{"compound": "B2 CoAl", "system": "-1% biaxial strain in the (001) plane", "method": "DFT (LDA)", "V/N [Å^3/atom]": 10.7}
{"compound": "ZnSnSeTe", "space_group": "No. 187", "method": "PET-MAD-S 1.6 (machine-learned potential)", "remark": "doubtful: it includes the strain energy of another functional's geometry", "formation energy [eV atom⁻¹]": -0.27}
{"compound": "MnNiSSe", "space_group": "Pmc21", "method": "DFT-PBEsol", "formation energy [eV atom⁻¹]": -0.35}
{"compound": "LiAlNb₂O₆", "space_group": "No. 25", "system": "at 8 GPa", "method": "DFT-r2SCAN", "longest Li–neighbour distance in the first coordination sphere [angstrom]": 2.204, "volumetric strain [%]": -6.258}
{"compound": "Cs₃La₃Si₂I₄", "space_group": "No. 9", "method": "PET-MAD-S 1.6 (machine-learned potential)", "V/N [Å^3/atom]": 44.1}
{"compound": "WTaGeSi₃", "space_group": "No. 8", "method": "optB88-vdW", "density of states within about 0.2 eV of the Fermi energy [states/eV per atom]": 0.247}
{"compound": "Ga₄P₂AsSb", "space_group": "No. 38", "method": "DFT-r2SCAN", "bulk modulus B [GPa]": 72}
{"compound": "Ta₃Al₅", "space_group": "No. 47", "system": "+2.4% biaxial strain in the (010) plane, other dimensions held", "method": "BLYP", "density of states within about 0.2 eV of the Fermi energy [states/eV per atom]": 0.500}